compound  system  method  remark  E_a [eV]
Ge-terminated Si(001)-(2×1), clean apart from the reaction site, with Ge as the top atomic layer  reaction BH* → B* + H* (decomposition of an adsorbed fragment; the group's H moves to a surface Ge atom that is two bonds from its site) bridging the two atoms of one dimer (Ge and Ge), lateral cell area of 2.36 nm²  RPBE//r²SCAN+rVV10  r2SCAN+rVV10 missed its lab check on barriers  1.56